Simulation summary

PET-OMAD-S (machine-learned potential) gives HfVB2 (Amm2) a formation energy of -0.77 eV per atom.
LDA gives InAl2P2Sb (Cm) a formation energy of -0.33 eV per atom.
PET-OMat-S (machine-learned potential) predicts that InGa5P6 (Pmm2) has a formation energy of -0.38 eV per atom.
LAK gives MgMn3STe3 (Amm2) (remark: not the ground state; doubtful: it includes the strain energy of another functional's geometry) a formation energy of -0.81 eV per atom.
PET-OMAD-S (machine-learned potential) predicts that half-Heusler LaPtBi has a formation energy of -1.02 eV per atom.
MACE-MPA-0 (machine-learned potential) gives PtPdCu6 (P4/mmm) a formation energy of -0.12 eV per atom.
LDA gives Ir4PtAl5 (P4/mmm) (remark: doubtful: it includes the strain energy of another functional's geometry) a formation energy of -0.93 eV per atom.
optB88-vdW predicts that AuAg4 (Immm) has a formation energy of -0.04 eV per atom.